DFT results

We ran TASK on r2SCAN+rVV10 geometries on the short-circuited Pt/o-Hf0.5Zr0.5O2/Pt heterostructure (polar Pca2_1 phase, all layers (111)-oriented) (6 cation planes thick, ordered alloy, fcc Pt strained to fit the film, abrupt single-domain model, polarization counted from cubic fluorite, with 1 O removed for each outermost cation at its top interface, at the top electrode) (remark: the same calculation in r2SCAN+rVV10 missed its lab check; an electrode reconstructed; includes any change in the interface's bonding) and found that its change in the electron barrier on polarization switching (pointing away from the electrode minus toward it) is 0.47 eV.

When an O atom (of a hydroxyl; neighbours Ga at 2.05 Å (which has 5 O), In at 2.20 Å (6 O), In at 2.47 Å (5 O); H at 1.000 Å; 1.0 Å from the defect) at interstitial H (charge +1; as a hydroxyl; nearest metals Ga at 2.4 Å, In at 2.6 Å, In at 2.7 Å, In at 2.9 Å and In at 3.1 Å) in amorphous In-Ga oxide (In:Ga = 3:1) is calculated with HSE06 on r2SCAN geometries (remark: such values missed their lab check; a learned potential made the glass), the quadrupole coupling C_Q of ¹⁷O is -4.42 MHz and the field-gradient asymmetry η is 0.74.

We ran r2SCAN on HSE06 geometries on Mg-site Os in MgO (Fm-3m) (charge +3, spin 3/2, about Oh symmetry, nucleus: Os with 6 O at 1.96 to 1.97 Å, part of the defect and with the most spin) and found that its net spin on the atom (in its Voronoi cell) is 1.972 electrons.

When the surface step with line direction [1-12] on the (110) plane of Ir (Fm-3m) (unreconstructed, one layer high, from the vicinal (5 3 -1) surface with terraces 4.4 Å wide) is calculated with r2SCAN+rVV10 on rescaled PBEsol geometries (remark: this method missed its lab check), the step formation energy per period is 347 meV and the step formation energy per length is 73.7 meV/Å.